{"formula": "half-monolayer (2×1) phase of O in triply coordinated sites on Mo(110)", "case": "surface Mo atom (bonded to 2 O and 10 Mo, and to O of the adsorbate; 1.1 Å below the adsorbate-free surface's top heavy atom) beside the adsorbed product of the step H2O → OH* + H* (H2O dissociates at a bond to H), adsorbate coverage of 0.89 per nm²", "xc": "PBEsol ΔSCF on r2SCAN+rVV10 geometries", "remark": "the product may have lower forms", "core-level Mo 3d5/2 binding energy (from the Fermi level, calibrated to one measured line) [eV]": 228.36, "core-level Mo 3d5/2 binding-energy shift (relative to the substrate's own line) [eV]": 0.46}
{"formula": "bare TiN(100)", "case": "Mo atom (bonded to 6 C) of intact adsorbed Mo(CO)6, coverage 0.86 per nm²", "xc": "r2SCAN ΔSCF on r2SCAN+rVV10 geometries", "remark": "its lab check passed, but had no case like this; its calibration, in a metal, may not carry over; less sure for a transition metal in a compound", "core-level Mo 3d5/2 binding energy (from the Fermi level, calibrated to one measured line) [eV]": 228.78}
{"formula": "Si0.5Ge0.5(100)-p(2×2) (clean, asymmetric-dimer model)", "case": "Mo atom (in ClMoO2; bonded to 2 O and Cl, and to Ge of the surface) of reacted MoO2Cl2 (split into ClMoO2 (on Ge and Si) and Cl (on Si)), adsorbate coverage of 0.82 per nm²", "xc": "PBEsol ΔSCF on r2SCAN+rVV10 geometries", "remark": "its lab check passed, but had no case like this; one random arrangement of the alloy; its calibration, in a metal, may not carry over; other products may be lower; less sure, as electrons probably drifted into a level that the hole pulls down; less sure for a transition metal in a compound", "core-level Mo 3d5/2 binding energy (from the vacuum level of the adsorbate-free surface, calibrated to one measured line) [eV]": 234.75}